ThGe2 (I41/amd): theory against experiment

### Lattice constant a
| source | value | notes |
|---|---|---|
| measured | 4.141 Å | α, x-ray diffraction |
| measured | 4.133 Å | α, Cc (ThSi2 type) |
| measured | 4.106 Å | α (α-ThSi2 type), x-ray diffraction |
| r²SCAN | 4.039 Å | calculated |

### Lattice constant c
| source | value | notes |
|---|---|---|
| measured | 14.193 Å | α (α-ThSi2 type), x-ray diffraction |
| measured | 14.22 Å | α, x-ray diffraction |
| measured | 14.202 Å | α, Cc (ThSi2 type) |
| r²SCAN | 16.86 Å | calculated |